With DFT (PBEsol), we obtain for a neutral Ag-on-Au antisite (site 2 of 2) in Au6AgSn (space group P-6m2) (24-atom cell, from the pure elements) an E_f of -0.1 eV.
Calculations on Sn-site C in SnGe₂Si₅ (space group #38) (1/4 substitution) with r2SCAN meta-GGA yield a lattice parameter a of 3.905 angstrom, a lattice constant b of 7.839 angstrom, a c of 11.03 angstrom, an average distance from the impurity site to the 4 nearest atoms of 2.028 angstrom and a change in average atomic volume of -5.740 %.
With SevenNet-l3i5 (machine-learned potential), we obtain for Cu substituting for Ni in SrRuNiSi2 (space group I-4m2) (1 in 5) a substitution energy E_sub of 0.7 eV.
Calculations on the (112̄0) face of YInSnBr₆ (space group #149) (slab thickness = 14.8 Å) with DFT-LDA yield a VBM depth below vacuum of 6.1 eV.
Calculations on N substituting for As (site 3 of 6) in GaBAs2 (space group P3m1) (1 in 24) with HISS (remark: doubtful) yield a calculated largest gap near EF of 0.767 eV.
Calculations on SrZrPd2 (space group P4/mmm) with HISS yield a calculated bandgap of 0.0 eV.
Calculations on Bi substituting for Nb in NbB2 (space group P-3m1) (1 in 18) with OFR2 yield a density of states within about 0.4 eV of the Fermi energy of 0.351 states/eV per atom.
Calculations on Ge-site Mo in rutile GeO₂ (1/8 substitution) with HSE06 hybrid DFT yield a lattice parameter a of 4.440 angstrom, a c of 2.904 angstrom, an average distance from the impurity site to the 6 nearest atoms of 1.984 angstrom and a change in average atomic volume of 2.912 %.
Calculations on a freestanding sheet of AlGeTe₃ (space group #36) (1-layer slab) with vdW-DF2 (remark: doubtful: it includes the strain energy of another functional's geometry) yield a formation energy per atom of -0.1 eV/atom.
With BEEF-vdW, we obtain for a neutral Co-on-Sn antisite defect in CoPt₉Sn₂ (space group #123) (pure-element reservoirs, 24-atom supercell) (remark: not the ground state; doubtful: it includes the strain energy of another functional's geometry) an E_f of 1.2 eV.
Calculations on Zr substituting for Ti (site 3 of 4) in WTi2C2Si (space group P3m1) (1 in 16) with HSE06 hybrid DFT (remark: doubtful: the cells may differ in a second way, such as a distortion that only some of them made, so their differences needn't come from the stated change) yield a density of states within about 0.4 eV of the Fermi energy of 0.287 states/eV per atom.
Calculations on Ti₈Al₂C₃N₃ (space group #156) with HISS yield a density of states within about 0.4 eV of the Fermi energy of 0.309 states/eV per atom.